r²SCAN+rVV10 shifted to the HSE06 gap gives CsRbSiTeS<sub>2</sub> (C2/m, #12) a photon energy hν at the 1 per micron onset of direct absorption of 3.36 eV, a theoretical absorption edge offset above E<sub>g</sub> of 0.44 eV, a photon energy hν at the 10 per micron onset of direct absorption of 4.09 eV, an absorption coefficient at 589 nm from direct transitions of 0.00 per μm and a limiting efficiency of a 0.5-micrometre-thick solar cell based on the direct absorption spectrum of 1.8 %.

r2SCAN meta-GGA gives BaPtZn<sub>3</sub> (Cmcm, #63) a bare plasma frequency ω<sub>pl</sub> of 3.70 eV, an rms band velocity at the Fermi level of 5.19 ×10⁵ m/s, a λ × ρ<sub>0</sub> of 20.6 ×10⁻¹⁶ Ω m², a min. plasma freq. of 2.29 eV, a max. plasma freq. of 4.66 eV and a resistivity scaling figure of merit ρλ for the best axis of 14.1 ×10⁻¹⁶ Ω m².